First-principles data

Within HSE, Ba3Lu2O6 (P42/ncm) is found to have a calculated band gap of 3.88 eV.
Within HSE, K₂GeSe₃ (P1̄, triclinic) is found to have a calculated band gap of 2.70 eV.
Within HSE, AgZnInTe₃ (Cm, monoclinic) is found to have a calculated band gap of 0.97 eV.
Within HSE, α-Ga4GeO8 (C2/m) is found to have a calculated band gap of 4.25 eV.
Within r²SCAN, MnPd₅S (P4/mmm, tetragonal) is found to have a calculated band gap of 0.00 eV.
Within r2SCAN0, SrGa₄O₇ (C2/c, monoclinic) is found to have a calculated band gap of 5.57 eV.
BaCrReO₆ (P312, trigonal) was studied in HSE, where its calculated band gap equals 2.40 eV.
Ga₈O₅(BO₄)(BO₃)₃ (Cm, monoclinic) was studied in an optimally tuned hybrid with spin-orbit coupling, where its calculated band gap equals 6.47 eV. When Ga8O5(BO4)(BO3)3 (C2/m) is measured, the band gap is 4.46 eV (powder, sol-gel synthesis).
CuC₂N₃ (Cmcm, orthorhombic) was studied in HSE, where its calculated band gap equals 3.51 eV.
Sc₂GeS (R3̄m, rhombohedral) was studied in HSE, where its calculated band gap equals 0.00 eV.
TiPo (P6₃/mmc, hexagonal) was studied in r²SCAN, where its calculated band gap equals 0.00 eV.
LiTaTeO6 (R3) was studied in HSE, where its calculated band gap equals 4.36 eV.